First-principles data

At the r2SCAN+rVV10 level, the band of the O-H stretch of OH bonded to Hf and Si (one mode per cell) at the reacting site after the step Hf-O-H* + SiMe3(NMe2) → Hf-O-SiMe3* + HNMe2 (earlier: HfCl4 binds at O-H and loses Cl as HCl, then H2O replaces the grafted group's Cl with OH, releasing HCl (three times)) on α-cristobalite SiO₂(101) surface with 4.9 single silanol groups per nm² (1.6 nm² supercell) (remark: the product may have lower forms) shows a mean internuclear distance r of the bonds taking part in the stretch of 0.968 Å and a longitudinal Cartesian force constant between the bonded atoms of 46.7 eV/Å².